First-principles data

- Mg6TiSe8 (Fm-3m): DFT-PBEsol average volume per atom 21.2 Å³ per atom
- MnCoLiAu6 (Cm): hybrid DFT (HSE06) (remark: doubtful: the cells may be in different spin or electronic states, so their differences needn't come from the stated change) density of states within about 0.2 eV of the Fermi energy 0.272 states/eV per atom, spin polarization around the Fermi energy -23.87 %
- CsAsF4 (cesium tetrafluoroarsenite) (C2): SCAN calculated band gap 5.14 eV
- Y5ScSb6 (C2/m): hybrid DFT (HSE06) calculated band gap 0.00 eV